With r2SCAN, we obtain for O_i^0 in NaLi3S2 in Fd-3m (24-atom cell, from the pure elements) a formation energy E_f of 0.60 eV. With PBE+D3(BJ), we obtain for the (010) surface of AgBiO2 in C2/m (8.8 Å film) an ionization potential (IP) of 4.54 eV. Calculations on the (100) surface of LaNi2SnSi in I4mm (8.5 Å film) with PBE yield a work function φ of 3.85 eV. With LDA, we obtain for O_i^0 in SiC in P3m1 (40-atom cell, from the pure elements) (remark: doubtful: it includes the strain energy of another functional's geometry) a formation energy E_f of 0.50 eV. With PBE, we obtain for a (110)-oriented AgSn2 surface in I4/mmm (4.6 Å film) a work function φ of 4.10 eV. With PBEsol, we obtain for a (010)-oriented Fe3NiSi2 surface in Amm2 (5.8 Å film) a specific surface energy of 1.85 J m-2. With PBE, we obtain for the (010) surface of Ag2CuSn in P21/m (4.6 Å film) (remark: doubtful: it includes the strain energy of another functional's geometry) a specific surface energy of 0.75 J m-2. With r2SCAN, we obtain for Mn_Cd in CdS in I-4m2 (under +2% of biaxial strain in the (001) plane, 25% Mn) a net spin magnetization integrated over the cell of 5 μB and a maximum spin magnetic moment on a single atom of 4.384 μB.